First-principles data

We ran harmonic transition-state theory on RPBE//rev-vdW-DF2 on HfBr₄* + SiH₃* → HfBr₃* + SiH₃Br* on Si-terminated HfSi(210), indexed in the b < c < a setting (remark: close to its periodic image, so may depend on the cell's size; a lower minimum lies just before the saddle) and found that its log10 of the forward reaction rate per site in s⁻¹ at unit coverages and 200 °C is -0.5, its log10 of the forward reaction rate per site in s⁻¹ at unit coverages and 300 °C is 1.9 and its log10 of the forward reaction rate per site in s⁻¹ at unit coverages and 400 °C is 3.6.